First-principles data

Within PBEsol ΔSCF on r2SCAN+rVV10 geometries, a C atom (bonded to 3 H and O; one of 4 alike) of intact adsorbed Hf(OMe)4 on amorphous Al2O3 surface at a coverage of 7.2 OH per nm² (coverage = 0.90/nm2) (remark: its lab check passed, but had no case like this; one small patch, and a learned potential made the glass; the surface is metastable, as it has a lower form; partly dissociated, with a bond stretched by over 18%; a bond of the surface opens) is found to have a core-level C 1s binding energy (from the vacuum level of the adsorbate-free surface, calibrated to one measured line) of 291.27 eV. Within PBEsol, Mo (bcc) sigma-5 (310)[001] symmetric tilt boundary containing W (Γ = 1/0.78 atoms/nm²) (remark: the same calculation in r2SCAN missed its lab check) is found to have a segregation energy from a substitutional site in bulk Mo (negative if bound) (most stable site) of 0.02 eV.